Computed values

Calculations on the (001) surface plane of Au3 Cu1 Sc2 (space group P4mm) (Au-terminated, with Sc beneath) with DFT (r2SCAN) yield a work function of 4.84 eV.

Calculations on the (101) surface of YFe2Ge2 (space group I4/mmm) (ending in Y over Fe) with DFT (r2SCAN) yield a work function of 2.64 eV.

Calculations on the (101) surface plane of Al8 Cr4 Dy1 (space group I4/mmm) (terminated by half a plane of Al, with DyCr2Al2 beneath) with DFT (r2SCAN) yield a work function of 4.01 eV.

Calculations on the (110) surface plane of B1 Rh3 Sm1 (space group Pm-3m) (terminated by 2 Rh, with SmRhB beneath) with DFT (r2SCAN) yield a work function of 4.09 eV.

With DFT (r2SCAN), we obtain for the (001) surface of Os4Al13 (space group C2/m) (ending in half a plane of Al over Al and Al) a work function of 4.20 eV.

Calculations on the (10-10) surface of Ca2Ni3CuSi2 (space group P3m1) (ending in CaNiCu over 2 Si) with DFT (r2SCAN) yield a work function of 3.29 eV.

Calculations on the (0001) surface of YHg2 (space group P6/mmm) (ending in half a plane of Hg over Y) with DFT (r2SCAN) yield a work function of 3.94 eV.

With DFT (r2SCAN), we obtain for the (001) surface of RuSb (space group Pnma) (ending in Sb over Ru) a work function of 4.62 eV.

With DFT (r2SCAN), we obtain for the (100) surface plane of Ir1 La2 Ni1 Zn4 (space group Amm2) (Zn-terminated, with LaNi beneath) a work function of 3.96 eV.

Calculations on the (10-11) surface plane of Fe3 V1 Zr2 (space group R-3m) (VFe2-terminated, with Zr beneath) with DFT (r2SCAN) yield a work function of 4.59 eV.

With DFT (r2SCAN), we obtain for the (10-10) surface of Y3NiZn3Ge2 (space group P-62m) (ending in Y over Ge) a work function of 3.15 eV.

With r²SCAN+rVV10, we obtain for the (001) surface plane of Sb1 Sc4 Te4 (space group C2/m) (Te-terminated, with Sc, Te and Sc beneath) a work function of 4.35 eV.

Calculations on the (100) surface of VPd3 (space group Pm-3m) (ending in VPd over 2 Pd) with DFT (r2SCAN) yield a work function of 4.41 eV.

With DFT (r2SCAN), we obtain for the (10-11) surface plane of B1 Ce1 Pt2 (space group P6222) (CePt-terminated, with Pt beneath) a work function of 3.17 eV.

With DFT (r2SCAN), we obtain for the (110) surface plane of Cu1 Hf1 Si4 Zr1 (space group Cmcm) (Hf-terminated, with Si beneath) a work function of 3.90 eV.

With DFT (r2SCAN), we obtain for the (101) surface plane of Co1 Ga4 Sr1 (space group Pmma) (Sr-terminated, with Ga beneath) a work function of 3.14 eV.

Calculations on the (131) surface plane of C3 Cr1 Sc2 (space group Pbam) (C-terminated, with CrC2 beneath) with DFT (r2SCAN) yield a work function of 3.58 eV.

Calculations on the (010) surface plane of Ba2 Ge4 Pd5 (space group Cmce) (Pd-terminated, with Ba beneath) with DFT (r2SCAN) yield a work function of 3.13 eV.

Calculations on the (110) surface plane of Ge1 Pr5 Si2 (space group I4/mcm) (Si-terminated, with Pr4Si2 beneath) with DFT (r2SCAN) yield a work function of 3.48 eV.

With DFT (r2SCAN), we obtain for the (110) surface plane of O12 Ru2 Sc1 Sr6 (space group C2/m) (O-terminated, with Sr beneath) a work function of 3.16 eV.

Calculations on the (10-10) surface of Mg2AuAl (space group P63/mmc) (ending in Mg2Au over Mg2Au) with DFT (r2SCAN) yield a work function of 3.71 eV.

With DFT (r2SCAN), we obtain for the (101) surface of SrRhGe3 (space group I4mm) (ending in Ge over Ge and Rh) a work function of 4.65 eV.

Calculations on the (101) surface plane of Al1 Ca2 P3 Pt7 (space group I-4m2) (terminated by half a plane of Ca, with Pt beneath) with DFT (r2SCAN) yield a work function of 3.91 eV.

Calculations on the (001) surface of NbWSeS3 (space group Pm) (ending in S over S and NbW) with r²SCAN+rVV10 yield a work function of 6.07 eV.